Computed values

We ran r2SCAN+U shifted to the HSE06 gap on KFe(SO5)(SO4) [#11] and found that its static index of refraction (electronic only) is 1.67, its optical dielectric constant is 2.80, its refractive index at a wavelength of 589 nm is 1.74, its Δn (long-wavelength limit) is 0.151, its double refraction for 589 nm light is 0.257 and its reciprocal dispersive power is 6.3.
We ran r2SCAN+rVV10 shifted to the HSE06 gap on C8H11BF4N6O2 [#2] and found that its static index of refraction (electronic only) is 1.70, its optical dielectric constant is 2.89, its refractive index at a wavelength of 589 nm is 1.74, its Δn (long-wavelength limit) is 0.453, its double refraction for 589 nm light is 0.511 and its reciprocal dispersive power is 23.
We ran r2SCAN shifted to the HSE06 gap on Zn3CrN4 [#31] and found that its static index of refraction (electronic only) is 2.89, its optical dielectric constant is 8.33, its refractive index at a wavelength of 589 nm is 3.30, its Δn (long-wavelength limit) is 0.085, its double refraction for 589 nm light is 0.141 and its direct absorption onset at α = 1 μm⁻¹ is 2.61 eV.
We ran r2SCAN shifted to the HSE06 gap on Rb2Bi2Ga2O7 [#164] and found that its static index of refraction (electronic only) is 1.81, its optical dielectric constant is 3.29, its refractive index at a wavelength of 589 nm is 1.86, its Δn (long-wavelength limit) is 0.033, its double refraction for 589 nm light is 0.042 and its reciprocal dispersive power is 25.